First-principles data

* Cd2Co3Ni3C2 in P-4m2: RPBE mean density of states in a window of roughly ±0.2 eV centred on EF 0.801 states/eV per atom
* HgZnGaSb2 in P2/m: MACE-MPA-0 (machine-learned potential) volume per atom 27.3 Å3/atom
* PbSrZr2O6 in Pmm2: MACE-MPA-0+D3(BJ) (machine-learned potential) (remark: without LO-TO splitting) highest optical phonon frequency at Γ 742 cm⁻¹
* 3R-TaSe2: PBE+D3(BJ) mean density of states in a window of roughly ±0.2 eV centred on EF 0.782 states/eV per atom, Fermi-surface average of vF 2.765 10⁵ m/s